DFT results

Compound & Case & Theory & Remark & E(+4/+2) − E$_{V}$ in bixbyite In$_{2}$O$_{3}$ [eV] \\
\hline
O vacancy–N complex near the amorphous Al$_{2}$O$_{3}$/bixbyite In$_{2}$O$_{3}$(001) interface & 1.2 Å into the a-Al$_{2}$O$_{3}$ from interface 1 & HSE & one site in one model; includes a wider rearrangement of the stack; this method missed its lab check & 1.86 \\